Computed values

(Sc, Sb) co-doped TiO₂ in the α-PbO₂ structure (1 Sc and 1 Sb on Ti sites per 16 f.u.), most stable configuration found, fully relaxed cell, P1 symmetry by r²SCAN+rVV10 (remark: not checked against measurements; the α-PbO2-type cell's phonons weren't tested) -> shortest lattice constant 4.560 Å, middle lattice constant 4.923 Å, longest lattice constant 5.522 Å, volume per formula unit 30.99 Å³, largest displacement from an ideal site 0.16 Å